Computed values

Q: What does ωB97M-V/SMD//B3LYP-D4 give for the aqueous cleavage of the Ge-H bond of GeH2(SiH3)-H (a cluster model of SiGe) by NH2O⁻ (3 further explicit waters, etchant at 1 mol/L, associative path) (remark: this method missed its lab check)?
A: The reactant complex (RC) electronic energy relative to infinitely separated reactants is -23.1 kJ/mol, the electronic energy of the first transition state (Ge-O bond formation) relative to the separated reactants is 34.9 kJ/mol, the electronic energy of the adduct intermediate relative to the separated reactants is 24.7 kJ/mol, the electronic energy of transition state 2, where the germanium–hydrogen bond breaks and hydrogen is transferred, relative to infinitely separated reactants is 76.9 kJ/mol and the E$_{el}$(product complex) − E$_{el}$(separated reactants) is -9.1 kJ/mol.

Q: What does ωB97M-V/SMD//B3LYP-D4 give for the aqueous cleavage of the Si-N bond of Si(OPO(OH)2)(OH)2-NHSiH3 (a cluster model of nitride in phosphoric acid) by water (helped by NH3) (3 further explicit waters, etchant at 1 mol/L, associative path) (remark: this method missed its lab check)?
A: The reactant complex (RC) electronic energy relative to infinitely separated reactants is -130.7 kJ/mol, the ΔE$_{elec}$ of TS1 (Si–O formation, H transfer) vs. separated reactants is -79.2 kJ/mol, the electronic energy of the adduct intermediate relative to the separated reactants is -141.5 kJ/mol, the electronic energy of TS2 (Si-N bond cleavage) relative to the separated reactants is -127.7 kJ/mol and the E$_{el}$(product complex) − E$_{el}$(separated reactants) is -155.7 kJ/mol.

Q: What does ωB97M-V/SMD//B3LYP-D4 give for the water-induced splitting of the Si–N linkage of SiF$_3$-N(SiH$_3$)$_2$ (a molecular model of silicon nitride) in aqueous media (associative path, 1 extra explicit water, pure water) (remark: this method missed its lab check)?
A: The reactant complex (RC) electronic energy relative to infinitely separated reactants is -18.8 kJ/mol, the ΔE$_{el}$ (separated reactants → INT1 adduct) is -32.7 kJ/mol, the second-step (2 H transfers) transition-state electronic energy relative to the reactants at infinite separation is 6.2 kJ/mol, the E$_{elec}$ rel. to isolated reactants (2nd intermediate, adduct) is -49.1 kJ/mol, the electronic energy of TS3 (Si-N bond cleavage) relative to the separated reactants is -41.4 kJ/mol and the E$_{el}$(product complex) − E$_{el}$(separated reactants) is -72.8 kJ/mol.

Task: estimate the ωB97M-V/SMD//B3LYP-D4 result for HF$_2$⁻-mediated Si–Ge bond scission in the SiGe model cluster SiH$_2$(GeH$_3$)-GeH$_3$ in water (4 extra explicit H2O, [etchant] = 1 M, associative pathway) (remark: this method missed its lab check).
Answer: reactant complex (RC) electronic energy relative to infinitely separated reactants -22.4 kJ/mol, TS1 electronic energy relative to infinitely separated reactants (Si-F bond forming, 2 H transfers) 14.7 kJ/mol, ΔE$_{el}$ (separated reactants → INT1 adduct) -0.4 kJ/mol, electronic energy change from the isolated reactants to the second intermediate (bond cleaved, center bearing a new group) 24.1 kJ/mol, electronic energy of the third transition state relative to the separated reactants (Si-F forms and 2 H transfers) 33.4 kJ/mol and relative electronic energy of intermediate 3 (bond cleaved, new group bound to the central atom) vs. separated reactants 7.3 kJ/mol

Q: What does ωB97M-V/SMD//B3LYP-D4 give for the aqueous cleavage of the Si-N bond of SiCl(OH)2-NHSiH3 (a cluster model of nitride with leftover Cl) by OH⁻ with N(CH3)4⁺ (1 M pre-complexed etchant, +3 explicit H2O, associative route) (remark: this method missed its lab check)?
A: The reactant complex (RC) electronic energy relative to infinitely separated reactants is -101.3 kJ/mol, the ΔE$_{elec}$ of TS1 (Si–O formation, H transfer) vs. separated reactants is -47.3 kJ/mol, the ΔE$_{el}$ (separated reactants → INT1 adduct) is -118.6 kJ/mol, the electronic energy of TS2 (H transfer) relative to the separated reactants is -42.3 kJ/mol, the E$_{elec}$ rel. to isolated reactants (2nd intermediate, adduct) is -70.4 kJ/mol and the electronic energy of TS3 (Si-N bond cleavage) relative to the separated reactants is -64.3 kJ/mol.

Q: What does ωB97M-V/SMD//B3LYP-D4 give for the B(NH$_2$)(OH)–NHB(NH$_2$)$_2$ cluster model of boron nitride with its B–N bond cleaved by HF in aqueous solution (3 extra explicit H2O, [etchant] = 1 M, associative pathway) (remark: this method missed its lab check)?
A: The reactant complex (RC) electronic energy relative to infinitely separated reactants is -49.2 kJ/mol, the electronic energy of the first transition state (B-F bond formation) relative to the separated reactants is -31.9 kJ/mol, the ΔE$_{el}$ (separated reactants → INT1 adduct) is -89.8 kJ/mol, the electronic energy of TS2 (H transfer) relative to the separated reactants is -49.2 kJ/mol, the E$_{elec}$ rel. to isolated reactants (2nd intermediate, adduct) is -54.9 kJ/mol and the electronic energy of TS3 (H transfer) relative to the separated reactants is -50.1 kJ/mol.